Q: What does r²SCAN+DMFT at 600 K, paramagnetic give for AgLi<sub>2</sub>O<sub>4</sub>Si (space group C2/c, #15) (double counting: following, kelvin: 600)?
A: The DMFT spectral gap in the paramagnetic state is 1.4 eV, the maximum single-axis long-lived local moment of the paramagnetic phase from DMFT is 0.66 Bohr magnetons and the largest DMFT instantaneous local moment m<sub>inst</sub> along the spin quantisation axis is 0.83 Bohr magnetons.

Q: What does r²SCAN+DMFT at 600 K with a fixed double counting, paramagnetic give for GaMn<sub>8</sub>Ti<sub>7</sub> (space group Pm-3m, #221) (double counting: fixed, bands: r2scan, kelvin: 600)?
A: The DMFT spectral gap in the paramagnetic state is 0.0 eV, the maximum single-axis long-lived local moment of the paramagnetic phase from DMFT is 0.53 Bohr magnetons and the largest DMFT instantaneous local moment m<sub>inst</sub> along the spin quantisation axis is 1.93 Bohr magnetons.

Q: What does r²SCAN+DMFT at 600 K with a fixed double counting, paramagnetic give for cubic cobalt diselenide (space group Pa-3, #205) (double counting: fixed, bands: r2scan, kelvin: 600)?
A: The DMFT spectral gap in the paramagnetic state is 0.0 eV and the maximum single-axis long-lived local moment of the paramagnetic phase from DMFT is 0.73 Bohr magnetons.
In experiments on CoSe2 (pyrite, Pa-3), the band gap is 0 eV (a metal, no gap).

Task: estimate the PBEsol+DMFT at 600 K with a fixed double counting, paramagnetic result for Co<sub>2</sub>HMg<sub>2</sub> (space group P4/mmm, #123) (double counting: fixed, bands: pbesol, kelvin: 600).
Answer: DMFT spectral gap in the paramagnetic state 0.0 eV, ratio of the DMFT effective mass to the band mass 2.71, DMFT-calculated electronic heat capacity coefficient per f.u. 38.8 mJ/(mol K²), maximum single-axis long-lived local moment of the paramagnetic phase from DMFT 0.80 Bohr magnetons and largest DMFT instantaneous local moment m<sub>inst</sub> along the spin quantisation axis 1.45 Bohr magnetons